crystal, space group, functional, crystal density [g/cm^3], ΔE vs. competing phases [meV atom⁻¹], cohesive energy [eV atom⁻¹]
TiGe2O6, C2, PBE, 3.31, 14, 5.56